Computed values

| Compound | Space group | Case | Theory | Remark | Optical absorption edge taken at α = 1 μm⁻¹ [eV] |
|---|---|---|---|---|---|
| MnTiO3 (manganese metatitanate) | Pnma | - | r2SCAN+U with independent particles and r2SCAN+U's gap, where absorption reaches 1 per μm | by direct transitions alone, 0.12 eV above the indirect gap | 2.14 |
| O3 Rb1 Te1 | I4mm | gap: HSE06, wavelength: 589, thickness: 500 | r2SCAN with independent particles and HSE06's gap, where absorption reaches 1 per μm | by direct transitions alone, 1.43 eV above the indirect gap | 2.58 |